compound  case  functional  remark  thermodynamic charge-state transition energy (+1/0) from the valence band top of Si₀.₇₅Ge₀.₂₅ [eV]
a Si vacancy near the interface of SiO2 on relaxed Si0.75Ge0.25(001)  1.2 Å into the Si0.75Ge0.25 from interface 1, at a site bonded to 1 Ge + 1 O + 2 Si  HISS  one site in one model; includes a wider rearrangement of the stack; the carrier is trapped on other atoms nearby; its rebonding leaves an atom further out short of a bond; the same calculation in HSE06 missed its lab check  0.23